First-principles data

## ZnAu<sub>2</sub>CaSr [Imm2], +2% uniaxial strain along [001], other dimensions held
HSE06 results
calculated E<sub>gap</sub>: 0.00 eV

## ordered In<sub>0.75</sub>Ga<sub>0.25</sub>Te<sub>0.5</sub>Se<sub>0.5</sub> [R3m]
HSE06+D3(BJ) results
calculated E<sub>gap</sub>: 0.52 eV

## Li2PtGa [F-43m]
AM05 results
calculated E<sub>gap</sub>: 0.00 eV

## NbTi<sub>2</sub>C<sub>2</sub> [C2/c]
PBEsol results
calculated E<sub>gap</sub>: 0.00 eV

## Mg2ZnO3 [P4/nmm], +3% uniaxial strain along [100]
vdW-DF2 results
calculated E<sub>gap</sub>: 2.09 eV

## Ca2Au2AsP [Cm]
r2SCAN+SOC results
calculated E<sub>gap</sub>: 0.00 eV

## MoTa<sub>7</sub> [Cmmm], -2.4% biaxial strain in the (010) plane, other dimensions held
rev-vdW-DF2 results
calculated E<sub>gap</sub>: 0.00 eV

## AlCoCuTi [F-43m]
HSE06 results
calculated E<sub>gap</sub>: 0.00 eV

## layered NbLiO<sub>2</sub>
GW (G₀W₀@HSE06) results
calculated E<sub>gap</sub>: 2.70 eV

## RhPb2 [Fm-3m]
r²SCAN results
calculated E<sub>gap</sub>: 0.00 eV
observed: RhPb2 (C16, I4/mcm): band gap 0 eV (a metal, no gap)

## Pt<sub>3</sub>CaP [P4mm]
OFR2 results
calculated E<sub>gap</sub>: 0.00 eV
observed: Pt3CaP (antiperovskite-based tetragonal, P4/nmm): band gap 0 eV (a metal, no gap)

## BeNaAs [P4/nmm]
LDA (VWN) results
calculated E<sub>gap</sub>: 1.29 eV